formula  system  method  remark  result
rearranged form of amorphous Si3N4 with F and NH  one impact of a neutral 35 eV Ar atom, incident along the normal, on a line that passes 1.77 Å from H 0.7 Å above the top and 1.30 Å from N at the top, slab at 0 K  PBEsol on r2SCAN geometries  not checked against measurements; a longer run might end differently; one trajectory, not a mean; a learned potential made the glass  energy of the relaxed post-impact slab and all outgoing species at rest, relative to the initial slab plus the isolated projectile 0.58 eV
reaction Pt(MeCp)(CH3)3* + O* → Pt(CH3)3* + cyclo[C(CH3)(O)CHCHCHCH]* on Pt(111)  -  optB88-vdW//rev-vdW-DF2  this method puts whole depositions too far uphill  surface reaction energy ΔE, each adsorbate in its own cell -2.06 eV
CH2OH adsorbed on Ir(111) precovered with 1.9 hfac per nm²  1.61 nm² cell, hfac: hexafluoroacetylacetonate  optB88-vdW//rev-vdW-DF2  the same calculation in rev-vdW-DF2 missed its lab check on clean surfaces  E$_f$ [CH$_4$(g)/H$_2$O(g)/H$_2$(g) reference] 0.73 eV
amorphous In-Ga-Zn-O (In:Ga:Zn = 3:2:1)  Ga atom (bonded to 4 O at 1.85 to 1.90 Å), quenched sample no. 3, free of defects  r²SCAN  such values missed their lab check; a learned potential made the glass  ⁷¹Ga quadrupolar coupling constant C_Q 10.4 MHz; asymmetry η$_Q$ of the quadrupole coupling tensor 0.57
bare GaN (10$\bar{1}$0) substrate  O atom (bonded to H and C; donating an H bond to N) of intact adsorbed hexafluoroacetylacetone (enol), adsorbate coverage of 1.01 per nm²  r2SCAN ΔSCF on r2SCAN+rVV10 geometries  its lab check passed, but had no case like this; at best metastable, as a reacted form is lower  E$_B$(O 1s) (adsorbate-free surface E$_{vac}$ = 0, calibrated to one experimental line) 536.53 eV
CHCHCHCHCH(ads) → CHCHCCHCH(ads) + H(ads) on CoSi$_2$(110) with mixed Co/Si termination  -  optB88-vdW//rev-vdW-DF2  not checked against measurements  surface reaction energy ΔE, each adsorbate in its own cell -0.63 eV
polar orthorhombic (Pca21) Hf$_{0.5}$Zr$_{0.5}$O$_2$ with Tb on 6.25% of the cation sites and compensating vacancies on 1.56% of the O sites  zero external stress, random alloy modelled by one Hf$_{15}$Zr$_{15}$Tb$_2$O$_{63}$ SQS  r2SCAN+rVV10  -  effective coordination number of O 3.4; average bond length of O 2.141 Å
rhodium (111) surface, bare before adsorption, with 16.1 × 10¹⁴ Cl atoms/cm² adsorbed  reaction 1/2 Cl2(g) → Cl(surface), 0.75 nm² surface cell  RPBE//r2SCAN+rVV10  r2SCAN+rVV10 missed its lab check; a rebuilt layer, which a real surface needn't reach; r2SCAN+rVV10's magnetism here may be an artefact  mean ΔE$_{rxn}$ from zero up to this coverage -0.75 eV; coverage-averaged reaction energy, 12.1 nm⁻² → this coverage -0.18 eV